{"compound": "gas-phase reaction Sn(NH2)4 → Sn(NH2)3 + NH2", "method": "a collision-limit estimate on ωB97M-V//PBE0-D3(BJ)", "remark": "not checked against measurements", "common logarithm of an upper bound on the high-pressure-limit rate constant in s⁻¹ at 200 °C": -15.1, "common logarithm of an upper bound on the high-pressure-limit rate constant in s⁻¹ at 300 °C": -9.2, "common logarithm of an upper bound on the high-pressure-limit rate constant in s⁻¹ at 400 °C": -5.1}
{"compound": "gas-phase reaction [Cd(NEtMe)2]2 → 2 Cd(NEtMe)2", "method": "a collision-limit estimate on r2SCAN-D4//PBE0-D3(BJ)", "remark": "not checked against measurements", "common logarithm of an upper bound on the high-pressure-limit rate constant in s⁻¹ at 200 °C": 4.8, "common logarithm of an upper bound on the high-pressure-limit rate constant in s⁻¹ at 300 °C": 7.5, "common logarithm of an upper bound on the high-pressure-limit rate constant in s⁻¹ at 400 °C": 9.4}